Calculated properties

Cu3ZnPd2 (P-3m1, No. 164); WC (remark: doubtful: it includes the strain energy of another functional's geometry); energy of mixing ΔE_mix (reference states: CuZn and CuPd, both in space group Pm-3m): -53.67 meV per atom